Calculated properties

1. La12In3Sn [P4/mmm, no. 123]: DFT (r2SCAN) bare plasma frequency ω_pl 3.13 eV, root mean square (RMS) electron velocity on the Fermi surface 3.24 ×10⁵ m/s, λ × ρ_0 17.8 ×10⁻¹⁶ Ω m², ħω_p,min 3.00 eV, largest principal plasma frequency 3.19 eV, product of bulk resistivity and mean free path (ρ_0λ) along the optimal axis 16.8 ×10⁻¹⁶ Ω m²
2. Cu7As [Fm-3m]: DFT (r2SCAN) bare plasma frequency ω_pl 5.89 eV, root mean square (RMS) electron velocity on the Fermi surface 7.94 ×10⁵ m/s, λ × ρ_0 11.8 ×10⁻¹⁶ Ω m²
3. ordered W0.5Mo0.5 [P4/nmm, no. 129]: DFT (r2SCAN) bare plasma frequency ω_pl 7.40 eV, root mean square (RMS) electron velocity on the Fermi surface 8.83 ×10⁵ m/s, λ × ρ_0 8.58 ×10⁻¹⁶ Ω m², ħω_p,min 7.39 eV, largest principal plasma frequency 7.42 eV, product of bulk resistivity and mean free path (ρ_0λ) along the optimal axis 8.29 ×10⁻¹⁶ Ω m²
4. Na5Au3 [I4/mcm, no. 140]: DFT (r2SCAN) bare plasma frequency ω_pl 3.91 eV, root mean square (RMS) electron velocity on the Fermi surface 7.03 ×10⁵ m/s, λ × ρ_0 24.0 ×10⁻¹⁶ Ω m², ħω_p,min 3.39 eV, largest principal plasma frequency 4.78 eV, product of bulk resistivity and mean free path (ρ_0λ) along the optimal axis 17.7 ×10⁻¹⁶ Ω m²
5. Mg2ZrN2 [P-3m1, no. 164]: r2SCAN+rVV10 bare plasma frequency ω_pl 4.01 eV, root mean square (RMS) electron velocity on the Fermi surface 6.01 ×10⁵ m/s, λ × ρ_0 20.7 ×10⁻¹⁶ Ω m², ħω_p,min 1.96 eV, largest principal plasma frequency 4.71 eV, product of bulk resistivity and mean free path (ρ_0λ) along the optimal axis 15.7 ×10⁻¹⁶ Ω m²
6. TaIr3 [P6_3/mmc, no. 194]: DFT (r2SCAN) bare plasma frequency ω_pl 5.01 eV, root mean square (RMS) electron velocity on the Fermi surface 6.65 ×10⁵ m/s, λ × ρ_0 13.4 ×10⁻¹⁶ Ω m², ħω_p,min 4.60 eV, largest principal plasma frequency 5.76 eV, product of bulk resistivity and mean free path (ρ_0λ) along the optimal axis 10.2 ×10⁻¹⁶ Ω m²
7. Mg11Cu4In9 [Cmmm, no. 65]: DFT (r2SCAN) bare plasma frequency ω_pl 6.24 eV, root mean square (RMS) electron velocity on the Fermi surface 9.38 ×10⁵ m/s, λ × ρ_0 12.9 ×10⁻¹⁶ Ω m², ħω_p,min 5.01 eV, largest principal plasma frequency 7.95 eV, product of bulk resistivity and mean free path (ρ_0λ) along the optimal axis 8.95 ×10⁻¹⁶ Ω m²
8. ordered Sr1.5Ca3.5Au2 [C2/m, no. 12]: DFT (r2SCAN) bare plasma frequency ω_pl 2.41 eV, root mean square (RMS) electron velocity on the Fermi surface 3.05 ×10⁵ m/s, λ × ρ_0 28.0 ×10⁻¹⁶ Ω m², ħω_p,min 1.93 eV, largest principal plasma frequency 2.72 eV, product of bulk resistivity and mean free path (ρ_0λ) along the optimal axis 23.5 ×10⁻¹⁶ Ω m²